Calculated properties

Compound, Case, Functional, Remark, Transition-state energy (relative to the separated reactants) [eV]
amorphous SiO2 terminated with free OH groups at 1.4 per nm², "etch step (*O)SiF3 + HF(g) + H2O(g) → *OH + H2O(g) + SiF4(g) (HF breaking the last Si-O back bond, with H2O as the proton's relay; once the site has reacted with 2 HF), scission of the 1.59 Å bond at the Si with starting bonds Si-F 1.56, 1.57, 1.58 Å and Si-O 1.59 Å, in-plane cell area 1.45 nm²", rev-vdW-DF2//r2SCAN+rVV10, "r2SCAN+rVV10 missed its lab check on barriers; a higher saddle may lie on the way; one patch of a glass that a learned potential made; one site of one small amorphous model; the saddle covers only a later part of the step; the surface is metastable, as it has a lower form", -0.61